DFT results

1. reaction Hf(N(CH3)2)(NH2)(Cp)* + H* → Hf(NH2)(Cp)* + HN(CH3)2* on Hf/N-terminated HfN(100): rev-vdW-DF2 (remark: this method puts whole depositions too far uphill) reaction energy at infinite separation of the adsorbed species 0.89 eV